compound; system; method; remark; reaction energy (electronic) [eV]; reaction Gibbs energy at 200 °C with all gaseous species at partial pressures of 1 bar [eV]; reaction Gibbs energy at 300 °C with all gaseous species at partial pressures of 1 bar [eV]; reaction Gibbs energy at 400 °C with all gaseous species at partial pressures of 1 bar [eV]
reaction MoF6(g) + (CH3)2NNH2(g) → Mo(s) + 2 HCN(g) + 6 HF(g); -; r²SCAN+rVV10//rev-vdW-DF2; this method missed its lab check, putting depositions too far uphill; 4.96; 0.36; -0.51; -1.39
reaction Ru(C6H6)(chd)(g) → Ru(s) + 2 C6H6(g) + H2(g); chd: 1,3-cyclohexadiene; RPBE//rev-vdW-DF2; this method missed its lab check, putting depositions too far uphill; -1.33; -2.86; -3.13; -3.41